LDA (VWN) run on ScZrBi [P4/nmm] finished: mean density of states in a window of roughly ±0.2 eV centred on E_F = 0.931 states/eV per atom
HSE06+BSE run on AsOF [P21], +0.5% biaxial strain in the (010) plane finished: E_b^exc of the direct-exciton ground state = 1.243 eV, first bright exciton energy E_X = 4.396 eV, real part of the complex refractive index at 589 nm with excitonic effects = 1.950
SevenNet-l3i5 (machine-learned potential) run on Ce2Co2SiGeH2 [P4mm] finished: ΔE_f = -0.67 eV/atom
DFT-r2SCAN run on BaTiAs2O8 [C2/m] finished: calculated minimum direct band gap = 3.023 eV